First-principles data

## Tl₂CdPbS₄ (I4̄2m)
r2SCAN results
formation energy from the elements: -0.43 eV atom⁻¹